First-principles data

formula  space group  functional  result
Sr$_{3}$Ga$_{3}$Al$_{2}$  Pnma  r2SCAN meta-GGA  main component V$_{zz}$ of the EFG tensor at Al 0.54 ×10²¹ V/m²; Al quadrupolar asymmetry parameter η$_{Q}$ 0.33; magnitude of the Al quadrupole coupling constant 1.90 MHz; frequency of the uppermost Al NQR line 0.558 MHz
Y$_{3}$CoGa$_{3}$  C2/m  r2SCAN meta-GGA  main component V$_{zz}$ of the EFG tensor at Co -3.18 ×10²¹ V/m²; Co quadrupolar asymmetry parameter η$_{Q}$ 0.79; magnitude of the Co quadrupole coupling constant 32.3 MHz; frequency of the uppermost Co NQR line 6.46 MHz
Fe$_{2}$Si  P4/mmm  r2SCAN meta-GGA  main component V$_{zz}$ of the EFG tensor at Si -0.37 ×10²¹ V/m²; Si quadrupolar asymmetry parameter η$_{Q}$ 0.00
double perovskite Sr$_{2}$YSbO$_{6}$  -  r2SCAN meta-GGA  main component V$_{zz}$ of the EFG tensor at Sr -4.70 ×10²¹ V/m²; Sr quadrupolar asymmetry parameter η$_{Q}$ 0.44; magnitude of the Sr quadrupole coupling constant 34.6 MHz; frequency of the uppermost Sr NQR line 5.68 MHz; main component V$_{zz}$ of the EFG tensor at Y 1.12 ×10²¹ V/m²; Y quadrupolar asymmetry parameter η$_{Q}$ 0.06
Y2Rh6P  Fm-3m  r2SCAN meta-GGA  main component V$_{zz}$ of the EFG tensor at Y 0.00 ×10²¹ V/m²; main component V$_{zz}$ of the EFG tensor at Rh -1.59 ×10²¹ V/m²; Rh quadrupolar asymmetry parameter η$_{Q}$ 0.00; main component V$_{zz}$ of the EFG tensor at P 0.00 ×10²¹ V/m²
Ti$_{4}$CuO$_{2}$  Cmcm  r2SCAN meta-GGA  main component V$_{zz}$ of the EFG tensor at Cu 2.76 ×10²¹ V/m²; Cu quadrupolar asymmetry parameter η$_{Q}$ 0.75; magnitude of the Cu quadrupole coupling constant 14.7 MHz; frequency of the uppermost Cu NQR line 8.00 MHz; main component V$_{zz}$ of the EFG tensor at O 1.69 ×10²¹ V/m²; O quadrupolar asymmetry parameter η$_{Q}$ 0.34
NaLuCl$_{4}$  Pbcn  r2SCAN+rVV10  main component V$_{zz}$ of the EFG tensor at Na -0.27 ×10²¹ V/m²; Na quadrupolar asymmetry parameter η$_{Q}$ 0.53; magnitude of the Na quadrupole coupling constant 0.678 MHz; frequency of the uppermost Na NQR line 0.354 MHz; main component V$_{zz}$ of the EFG tensor at Lu 5.22 ×10²¹ V/m²; Lu quadrupolar asymmetry parameter η$_{Q}$ 0.07
PbLuCuSe2S  Cmcm  r2SCAN meta-GGA  main component V$_{zz}$ of the EFG tensor at S -5.31 ×10²¹ V/m²; S quadrupolar asymmetry parameter η$_{Q}$ 0.66; magnitude of the S quadrupole coupling constant 8.91 MHz; frequency of the uppermost S NQR line 4.77 MHz
Y$_{3}$Ru$_{2}$  P6$_{3}$/m  r2SCAN meta-GGA  main component V$_{zz}$ of the EFG tensor at Y -5.31 ×10²¹ V/m²; Y quadrupolar asymmetry parameter η$_{Q}$ 0.06
La$_{2}$Zn$_{5}$Al  Cmcm  r2SCAN meta-GGA  main component V$_{zz}$ of the EFG tensor at Al 0.51 ×10²¹ V/m²; Al quadrupolar asymmetry parameter η$_{Q}$ 0.29; magnitude of the Al quadrupole coupling constant 1.80 MHz; frequency of the uppermost Al NQR line 0.531 MHz
Y$_{2}$ZrAg  P4/mmm  r2SCAN meta-GGA  main component V$_{zz}$ of the EFG tensor at Y -2.80 ×10²¹ V/m²; Y quadrupolar asymmetry parameter η$_{Q}$ 0.00; main component V$_{zz}$ of the EFG tensor at Zr 3.19 ×10²¹ V/m²; Zr quadrupolar asymmetry parameter η$_{Q}$ 0.00; magnitude of the Zr quadrupole coupling constant 13.6 MHz; frequency of the uppermost Zr NQR line 4.08 MHz
GdCdSn$_{2}$  P4/mmm  r2SCAN meta-GGA  main component V$_{zz}$ of the EFG tensor at Sn 19.2 ×10²¹ V/m²; Sn quadrupolar asymmetry parameter η$_{Q}$ 0.43